- reaction Co(Me-amd)2* → Co(Me-amd)* + Me-amd* on Si-terminated CoSi2(111) precovered with 6.1 Co per nm², 1.49 nm² cell, Me-amd: N,N'-dimethylacetamidinate: r2SCAN+rVV10//rev-vdW-DF2 (remark: the same calculation in rev-vdW-DF2 missed its lab check on clean surfaces' barriers; may include the slab's own magnetism; the barrier may be too high, as the path starts above the reactants' lowest state; DFT didn't follow the whole path; may be bound too weakly, as this method favours another spin) barrier height from the adsorbed reactant to the transition state 0.38 eV
- anatase TiO2 [I41/amd], Ni on Ti's site, charge +1, spin 1/2, about Cs symmetry: PBEsol on HSE06 geometries (remark: a lower, rearranged state exists) N↑ − N↓ summed over all Ni atoms 0.08 electrons, N↑ − N↓ summed over all O atoms 0.95 electrons, N↑ − N↓ summed over all Ti atoms -0.03 electrons
- zinc-blende SiGe, Si-site Hg (Hg_Si), an ordered alloy, charge +1, spin 3/2, about Td symmetry, nucleus: Ge with 3 Si at 2.38 Å and 1 Hg at 2.59 Å, 2.59 Å from the atom with the most spin, mean of 4 alike: DD-PBE0 on HSE06 geometries (remark: the ground state is unsure; probably depends on the cell's size; sensitive to the k-mesh; the isotropic part lacks core polarization) isotropic hyperfine coupling A_iso of the ⁷³Ge nucleus -3.43 MHz, ⁷³Ge dipolar hyperfine constant T (A∥ = a_iso + 2T) -3.51 MHz
- GaAs [No. 216], nickel interstitial at the As-core Lomer edge dislocation, Burgers vector 1/2⟨110⟩, line along ⟨110⟩, glide plane (001), core structure: 5/7 ring, one defect per 16.0 Å of line: r2SCAN meta-GGA (remark: this method missed its lab check in Si; the crystal between the cell's cores is strongly sheared) defect–dislocation binding energy at EF = EV + 0.24 eV, positive for attraction 0.64 eV, defect–dislocation binding energy at EF = EV + 0.37 eV, positive for attraction 0.64 eV
- Ta₂N [No. 162], Ta-site Y (Y_Ta): PBEsol on r2SCAN geometries (remark: not checked against measurements) solution energy of Y relative to bulk Y and bulk Ta 0.51 eV
- H elimination from cyclo[C(CH)CHCHCHCH]* to cyclo[C(C)CHCHCHCH]* + H* on HfSi(210) with Si termination (axes b < c < a): rev-vdW-DF2 (remark: this method missed its lab check) barrier height from the adsorbed reactant to the transition state 0.80 eV
- β-Si₃N₄(0001) carrying 6.0 nm⁻² NH₂ and 6.0 nm⁻² NH, NH₂-to-Cl exchanged at 6.0 nm⁻², one impact of a neutral 25 eV Ar atom, normal incidence at 0 K, aimed 0.1 Å off the highest Si, the path missing an Cl 1.7 Å above the top by 1.00 Å and an Si 0.1 Å below the top by 0.10 Å: r2SCAN molecular dynamics (remark: not checked against measurements; one trajectory, not a mean) number of unhealed bond breaks in the slab 0.00
- HI* → H* + I* on F-precovered Ru(0001) (11.8 F/nm²), periodic surface cell of 1.02 square nanometres: RPBE//rev-vdW-DF2 reverse barrier referenced to the products adsorbed separately 1.49 eV
- 2H-MoS2 (P63/mmc) with O on 6.25% of the S sites (2.3×10²¹ cm⁻³), bulk layered crystal, periodic array of neutral dopants, at the undoped r2SCAN+rVV10 lattice, no spin-orbit coupling: TASK on r2SCAN+rVV10 geometries (remark: not checked against measurements) energy of the conduction valley at K relative to the valley between Γ and K (undoped host) -0.071 eV, change on doping in the energy of the conduction valley at K relative to the valley between Γ and K -0.199 eV
- silanol-terminated SiO₂(101) in the α-cristobalite structure, αOH = 4.9 OH/nm² (single silanols only), reaction O-AlEt2* + O3 → O-AlEt(OOOEt)* (oxidant's insertion; following O-H* + AlEt3 → O-AlEt2* + C2H6; the grafted Al is bonded to one O and one OH of the surface), 1.63 nm² simulation cell: r2SCAN+rVV10 (remark: not checked against measurements) reaction energy relative to the separated reactants -3.93 eV, ΔE_rxn from the separated reactants to the product, at the most favourable site found -4.12 eV
- aqueous cleavage of the Si-H bond of Si(OH)₃-H by OH⁻ with N(CH₃)₄⁺, with 3 extra water molecules treated explicitly, 1 mol L⁻¹ preassembled etchant, via an associative pathway: ωB97M-V/C-PCM//B3LYP-D4 (remark: this method missed its lab check; B3LYP-D4 and ωB97M-V disagree, so the saddle may be misplaced) ΔG‡ at 25 °C (maximum rise in G from the reactants or any prior minimum) 51.7 kJ/mol, log10 of the Eyring rate constant per bond (s⁻¹) at 25 °C and 1 M preassociated etchant 3.7
- gas-phase electron-impact dissociative ionization WCl₅(NiPr₂) + e⁻ → NiPr₂⁺ (rearranged) + WCl₅ + 2e⁻: ωB97M-V//ωB97X-D3(BJ) (remark: not checked against measurements) thermochemical reaction threshold ΔE(0 K) 6.28 eV
- HfZrO₄ [No. 7], Ga–Ta defect pair (Ga_Hf–Ta_Hf), polar orthorhombic phase, Hf and Zr in alternate (001) planes, charge +1, spin 1/2, about C1 symmetry, nucleus: Zr with 7 O at 2.01 to 2.35 Å, 2.35 Å from the atom with the most spin: r2SCAN on HSE06 geometries (remark: a lower, rearranged state exists) CQ(⁹¹Zr) -43.8 MHz, site spin magnetisation (Voronoi-cell integration) -0.008 electrons
- wurtzite GaN, Li–Mn defect pair (Li_Ga–Mn_Ga), most favourable atomic arrangement for each defect charge: DD-r2SCAN (remark: not checked against measurements) lowest principal elastic dipole moment at charge -1 and EF = Ev (positive sign: defect expands the lattice) -1.1 eV, middle eigenvalue of the elastic dipole tensor, charge state -1, EF at the valence band maximum (positive for lattice expansion) -0.1 eV, elastic dipole tensor, max. principal value (q = -1, EF at VBM, > 0 for expansion) 4.2 eV
- monoclinic (P21/c) Hf₀.₅Zr₀.₅O₂ where Sc occupies 3.12% of the cation sites and F occupies 1.56% of the anion sites, fully relaxed, single Zr₁₆Hf₁₅ScO₆₃F SQS: r2SCAN+rVV10 (remark: not checked against measurements) average high-frequency dielectric constant ε∞ 4.70
- CH₃Cl adsorbate on Al/Cu-terminated θ-phase CuAl₂(101): r2SCAN+rVV10//rev-vdW-DF2 (remark: the same calculation in rev-vdW-DF2 missed its lab check on binding energies) ΔG_ads (harmonic approximation, 200 °C, 10 Pa) 0.72 eV, ΔG_ads (harmonic approximation, 300 °C, 10 Pa) 0.92 eV, ΔG_ads (harmonic approximation, 400 °C, 10 Pa) 1.11 eV
- SiH₂Cl₂* → SiH₂Cl* + Cl* on Ru/Si-terminated CsCl-type RuSi(110) with 12.3 O/nm² preadsorbed, periodic surface cell of 0.97 square nanometres: RPBE//rev-vdW-DF2 (remark: the surface itself rearranges; it may split as it lands; the layer has a lower arrangement that the search missed; the layer rearranges into a higher form than its reference, and a lower one may exist; the search may have missed a lower arrangement of the layer; may include a further rebuilding of the surface; only an estimate, as no saddle converged; the reactant is unbound in this method, so this means little) barrier height from the adsorbed reactant to the transition state 2.79 eV
- GaAlSb₂ [No. 115], Al-site Hf (Hf_Al), ordered alloy: HSE06 hybrid DFT (remark: spin-orbit coupling matters here, and is left out; less sure for a partly filled d or f shell; this method missed its lab check) (+/0) level relative to the valence band maximum 0.79 eV, (+/0) level's depth below the conduction band minimum 0.30 eV
- Al₇BN₈ [No. 8], N-site As (As_N), ordered alloy, 2a site coordinated by 1 B and 3 Al at an average distance of 1.83 Å: r2SCAN meta-GGA (remark: this charge state isn't settled; may be far off, from a poor partition) Q_Bader(As), q = +6 1.33 e, Q_Bader(As), q = +2 -1.13 e, Q_Bader(As), q = +1 -1.51 e, Q_Bader(As), q = 0 -1.96 e, Q_Bader(As), q = -2 -1.98 e
- initially bare hexagonal La2O3(0001), after adsorbing 0.8 HF per nm², reaction HF(g) → HF(surface, split or whole), 1.20 nm² cell: RPBE//r2SCAN+rVV10 (remark: not checked against measurements; a rebuilt layer, which a real surface needn't reach) average reaction energy from zero to this coverage -1.22 eV
- reaction Al(N(CH3)2)3* → Al(N(CH3)2)2* + N(CH3)2* on Al-terminated RuAl(100) precovered with 1.9 dmbd per nm², 1.61 nm² cell, dmbd: 2,3-dimethylbutadiene: RPBE//rev-vdW-DF2 (remark: the layer rearranges into a higher form than its reference, and a lower one may exist; the reactant is unbound in this method, so this means little) barrier height from the adsorbed reactant to the transition state 3.22 eV
- Ca at the Σ7 (321)[-111] symmetric tilt grain boundary in bcc Mo, one solute atom per 0.93 nm²: GGA-PBEsol (remark: only its sign in r2SCAN was checked against measurements) Rice-Wang embrittlement energy per solute atom, signed negative for embrittlers and positive for cohesion enhancers, solute at its lowest-energy site on either fracture surface -2.71 eV
- atomic boron on Rh(100), B at its most stable site, 1.7 atoms/nm²: r2SCAN+rVV10 on rescaled rev-vdW-DF2 geometries (remark: the same calculation in rev-vdW-DF2 missed its lab check on pure metals) B chemisorption energy (gas ref. BH₃ − 3/2 H₂, exothermic negative) -2.47 eV
- Cr(CO)₄⁻ formation from gaseous Cr(C₂H₄)(CO)₄ by electron-induced dipolar dissociation with loss of C₂H₄⁺: B2GP-PLYP-D3(BJ)//ωB97X-D3(BJ) (remark: not checked against measurements; spin-contaminated) thermochemical reaction threshold ΔE(0 K) 10.12 eV